DFT results

We ran PBEsol on TaZn<sub>2</sub> (space group Cmmm, no. 65) and found that its D(E) averaged from about 0.2 eV below to about 0.2 eV above E<sub>F</sub> is 0.293 states/eV per atom.
When MoP<sub>5</sub>V<sub>4</sub> (space group R-3m, no. 166) (at a pressure of 8 GPa) is calculated with r2SCAN, the D(E) averaged from about 0.2 eV below to about 0.2 eV above E<sub>F</sub> is 0.932 states/eV per atom.